Simulation summary

Compound; Symmetry; Case; Theory; Remark; Result
VTaO4; P2/c, #13; neutral oxygen vacancy (next to 1 Ta and 2 V), 24-atom cell; r2SCAN; -; "total spin magnetic moment of the cell 8.024 μ_B; largest atomic spin magnetic moment 1.657 μ_B"
MgLaPd; P-62m, #189; -; HSE06; -; theoretical band gap 0.0 eV
IrSn2; -; (311) slab, about 8 Å thick; PBEsol; -; work function φ 4.6 eV
Ta3Nb3In2; I4mm; -; SCAN+rVV10; -; D(E) averaged from about 0.4 eV below to about 0.4 eV above EF 0.596 states/eV per atom
Sc2ZrO; Cmmm, #65; neutral scandium vacancy, 36-atom cell; LDA; -; D(E) averaged from about 0.4 eV below to about 0.4 eV above EF 0.955 states/eV per atom
CuAg2TaSSe3; Cm; -; r2SCAN; -; incompressibility 26 GPa
ScPt2Zn2Ga2(0001) slab; R-3m, #166; 13.8 Å film; LDA (VWN); -; D(E) averaged from about 0.2 eV below to about 0.2 eV above EF 0.497 states/eV per atom
Sr3Rh2Cu; R-3c, #167; neutral interstitial rhodium, 24-atom cell, from the pure elements; HSE06; doubtful: it includes the strain energy of another functional's geometry; formation enthalpy 0.8 eV
Mg2Rh2Al; P4/mbm, #127; neutral antisite rhodium on the aluminum sublattice, 40-atom cell; HSE06; -; D(E) averaged from about 0.4 eV below to about 0.4 eV above EF 0.189 states/eV per atom
NiCu3; I4/mmm, #139; -; WC; -; D(E) averaged from about 0.2 eV below to about 0.2 eV above EF 0.364 states/eV per atom
Hf2Pt2InSb; I-42d; -; N12; -; directional harmonic mean hole mass ⟨1/mh*⟩⁻¹ 0.500 mₑ
Hf2Ni2Au(100) slab; P4/mbm, #127; 6.9 Å film; MS-PBEl; -; D(E) averaged from about 0.2 eV below to about 0.2 eV above EF 0.644 states/eV per atom
CaTiIrGa; F-43m, #216; -; TM; doubtful; effective mass of electrons 0.99 mₑ
Yb3Cu4Si4; C2/m, #12; neutral antisite ytterbium on the copper sublattice, 33-atom cell, from the pure elements; SG4; doubtful: it includes the strain energy of another functional's geometry; formation enthalpy 0.9 eV
Sc4Co3Ga; P4/mmm, #123; -; PBEsol+DMFT; -; "largest long-lived d-shell local moment in the paramagnetic state 0.272 μ_B; max. instantaneous d moment 1.429 μ_B"
Co2IrPtAl12; Pm, #6; -; PET-OMat-S (machine-learned potential); -; "GH 37.33 GPa; polycrystalline Young's modulus (Hill) 99.42 GPa; maximum zone-centre vibrational frequency of the computational cell 350.0 cm⁻¹; ΔH_mix relative to CoPtAl6 (R3m) and CoIrAl6 (R3m) 5.051 meV atom⁻¹; νH 0.332; longitudinal sound velocity vl (polycrystalline) 5.123 km/s"